First-principles data

We ran PET-OMat-S (machine-learned potential) on ZrMnY2S6 (No. 146) (+1.6% biaxial (10-10) strain at constant perpendicular cell length) and found that its E_strain is 4.829 meV atom⁻¹ and its average in-plane stress (σxx + σyy)/2 (tensile > 0) is 2.021 GPa.
When AgCu2La8 (No. 12) (biaxially strained by -2.4% in the (010) plane) is calculated with PET-OMat-S (machine-learned potential), the E_strain is 6.005 meV atom⁻¹ and the average in-plane stress (σxx + σyy)/2 (tensile > 0) is -1.315 GPa.
When PbGeSi (P-3m1) (-1.2% biaxial strain in the (0001) plane) is calculated with r²SCAN (remark: doubtful), the E_strain is -2.098 meV atom⁻¹.
When ZnAuSr2 (No. 11) (+1.5% biaxial (001) strain at constant perpendicular cell length) is calculated with PET-MAD-S 1.6 (machine-learned potential), the E_strain is 3.090 meV atom⁻¹ and the average in-plane stress (σxx + σyy)/2 (tensile > 0) is 1.057 GPa.
When SnGe2C3Si2 (No. 1) (biaxially strained by -2.4% in the (001) plane) is calculated with PET-OMat-S (machine-learned potential), the E_strain is 13.16 meV atom⁻¹ and the average in-plane stress (σxx + σyy)/2 (tensile > 0) is -6.229 GPa.
When ordered Mg0.6Zn0.3Hg0.1S0.2Te0.8 (No. 8) (+2% biaxial (100) strain at constant perpendicular cell length) is calculated with r²SCAN, the E_strain is 5.037 meV atom⁻¹ and the average in-plane stress (σxx + σyy)/2 (tensile > 0) is 1.245 GPa.
When In4Te2SeS (R3m) (+1.5% biaxial strain in the (0001) plane) is calculated with rVV10, the E_strain is 2.531 meV atom⁻¹ and the average in-plane stress (σxx + σyy)/2 (tensile > 0) is 0.802 GPa.
When rhombohedral Al4C3 (R-3m) (+2.25% shear strain between [0001] and [11-20]) is calculated with SevenNet-l3i5+D3(BJ) (machine-learned potential), the E_strain is 1.829 meV atom⁻¹ and the shear stress is 2.285 GPa.
We ran GGA-PBEsol on In8Al2P8BiSb (Pm) (-1% biaxial strain in the (010) plane) and found that its E_strain is 1.364 meV atom⁻¹ and its average in-plane stress (σxx + σyy)/2 (tensile > 0) is -0.929 GPa.
When TaSnO3 (No. 5) (+1.6% biaxial (100) strain at constant perpendicular cell length) is calculated with r²SCAN, the E_strain is 3.252 meV atom⁻¹ and the average in-plane stress (σxx + σyy)/2 (tensile > 0) is 2.272 GPa.
We ran PET-OMat-S (machine-learned potential) on Al2PSb (I-42d) (-2.4% uniaxial strain along [100], other dimensions held) and found that its E_strain is 4.437 meV atom⁻¹ and its uniaxial stress σ (positive in tension) is -2.378 GPa.
We ran SevenNet-l3i5 (machine-learned potential) on MnFe3Pd3Ni (Pmm2) (+0.8% biaxial strain in the (001) plane) and found that its E_strain is 1.466 meV atom⁻¹ and its average in-plane stress (σxx + σyy)/2 (tensile > 0) is 2.267 GPa.
We ran GFN1-xTB (tight binding) on SnPb3Se2Te2 (No. 123) (-0.75% uniaxial strain parallel to [110]) and found that its E_strain is 1.562 meV atom⁻¹ and its uniaxial stress σ (positive in tension) is -2.420 GPa.
When ordered Ga0.625Al0.375Se0.625S0.375 (No. 156) (+1.5% uniaxial strain parallel to [1-100]) is calculated with rev-vdW-DF2, the E_strain is 1.376 meV atom⁻¹ and the uniaxial stress σ (positive in tension) is 1.312 GPa.
We ran PBEsol+D3(BJ)-ATM on PdSe2 (No. 205) (under +5.4% shear between [110] and [001]) and found that its E_strain is 3.425 meV atom⁻¹ and its shear stress is 1.328 GPa.
When zinc-blende InP (F-43m) (+2.25% shear strain between [001] and [110]) is calculated with Vashishta (force field), the E_strain is 1.479 meV atom⁻¹ and the shear stress is 0.833 GPa.
We ran r²SCAN on Ga2Al4AsBi5 (No. 156) (biaxially strained by +1% in the (11-20) plane) and found that its E_strain is 1.555 meV atom⁻¹ and its average in-plane stress (σxx + σyy)/2 (tensile > 0) is 0.915 GPa.
We ran MACE-MPA-0 (machine-learned potential) on Pt2RuTiSi5 (No. 156) (+1.5% uniaxial strain parallel to [0001]) and found that its E_strain is 1.618 meV atom⁻¹ and its uniaxial stress σ (positive in tension) is 2.139 GPa.
When GaPd6Ba2As (No. 166) (-0.5% uniaxial strain parallel to [0001]) is calculated with GGA-PBEsol, the E_strain is 0.117 meV atom⁻¹ and the uniaxial stress σ (positive in tension) is -0.334 GPa.
When gamma-GaSe (R3m) (+1.5% uniaxial strain along [11-20]) is calculated with SevenNet-l3i5+D3(BJ) (machine-learned potential), the E_strain is 1.130 meV atom⁻¹ and the uniaxial stress σ (positive in tension) is 0.974 GPa.
When ZnGaInO4 (No. 160) (biaxially strained by +0.5% in the (10-10) plane) is calculated with GGA-PBEsol, the E_strain is 0.313 meV atom⁻¹ and the average in-plane stress (σxx + σyy)/2 (tensile > 0) is 1.190 GPa.
When LaCuAg3Si2 (Amm2) (-1.5% biaxial strain in the (001) plane) is calculated with GGA-PBEsol (remark: doubtful), the E_strain is 2.976 meV atom⁻¹.
We ran SevenNet-l3i5 (machine-learned potential) on Mn2O3 (No. 148) (biaxially strained by -1% in the (0001) plane) (remark: doubtful) and found that its E_strain is 1.122 meV atom⁻¹ and its average in-plane stress (σxx + σyy)/2 (tensile > 0) is -2.524 GPa.
When PbRhHf (No. 62) (+1.5% uniaxial strain parallel to [100]) is calculated with MACE-MPA-0 (machine-learned potential), the E_strain is 1.063 meV atom⁻¹ and the uniaxial stress σ (positive in tension) is 1.133 GPa.